| Compound | Case | Theory | Remark | Result |
|---|---|---|---|---|
| the aqueous cleavage of the Si-O bond of Si(OH)3-OSi(OH)2F (a cluster model of SiO2) by HF with H3O⁺ | 3 further explicit waters, etchant at 1 mol/L, its parts already together, associative path | ωB97M-V/C-PCM//B3LYP-D4 | this method missed its lab check | free energy of the pre-reaction complex with respect to the isolated reactants at 25 °C 37.2 kJ mol⁻¹; relative Gibbs free energy of TS1 (Si-F bond forming and 2 H transfers, 25 °C, separated reactants set to zero) 65.0 kJ mol⁻¹; free energy of intermediate 1 (adduct) at 25 °C with respect to the separated reactants 28.0 kJ mol⁻¹; ΔG of the second intermediate vs. separated reactants (adduct, 25 °C) 46.8 kJ mol⁻¹; Gibbs free energy change from the separated reactants to the product complex at 25 °C 21.4 kJ mol⁻¹ |
| SiH3N(CH3)2 adsorbed on Si-terminated CoSi2(111) precovered with 0.7 iPr-dad per nm² | 1.49 nm² cell, iPr-dad: 1,4-diisopropyl-1,4-diazabutadiene | rev-vdW-DF2 | it may split as it lands | net QTAIM charge on the adsorbate -0.06 e; work function shift upon adsorption -0.53 eV; largest harmonic frequency of the adsorbed species 3022 cm-1 |
| O2 adsorbed on H-terminated diamond(111) (one H per surface C) | adsorbed as the whole molecule, 1.14 per square nanometre | r2SCAN+rVV10 | the gap nearly closes, so it's sensitive to the cell and method | substrate deformation energy E_def,sub 0.00 eV; adsorbate distortion energy 0.00 eV; ΔE_int of the deformed adsorbate and slab -0.10 eV; nonlocal vdW term of the adsorption energy -0.08 eV; change in zero-point energy upon adsorption 0.00 eV; highest adsorbate harmonic frequency 1500 cm-1 |
| decomposition of surface-bound CCHCHCHCHC to surface-bound CCHCHCHCC and hydrogen adatom on Ir(100) | - | r2SCAN+rVV10//rev-vdW-DF2 | the same calculation in rev-vdW-DF2 missed its lab check | activation energy (E_a) relative to the adsorbed reactant state 0.42 eV |